MgO in Fm$\bar{3}$m, Ag atom occupying a Mg lattice site (Ag$_{Mg}$), charge +1, spin 1, about Oh symmetry, nucleus: Mg with 6 O at 2.08 to 2.13 Å, 3.01 Å from the atom with the most spin, mean of 12 alike / HSE (remark: the isotropic part lacks core polarization) / A$_{iso}$(²⁵Mg): 0.52 MHz / ²⁵Mg axial hyperfine parameter b (A∥ = a + 2b): -0.09 MHz